Simulation summary

| crystal | case | theory | remark | log10 of the Cu(111)/SiO2 uptake rate ratio at 150 °C | log10 of the Cu(111)/SiO2 uptake rate ratio at 250 °C | log10 of the Cu(111)/SiO2 uptake rate ratio at 350 °C |
|---|---|---|---|---|---|---|
| bare Cu(111) versus amorphous SiO2 with 4.1 OH per nm² | initial uptake of (cyclopentadienyl)tris(dimethylamido)hafnium after the inhibitor pyridine (100 Pa; a layer with a one-molecule gap in each cell wherever it stays), precursor at 10 Pa | transition-state theory on r2SCAN+rVV10 (no better than guessing on published processes) | this method missed its lab check on sticking probabilities; first steps on ideal surfaces, not a film's selectivity; one patch of a glass that a learned potential made; the slab has a lower form; this approach missed its lab check on selectivity; uptake on Cu(111) is rough | -13.5 | -12.1 | -0.8 |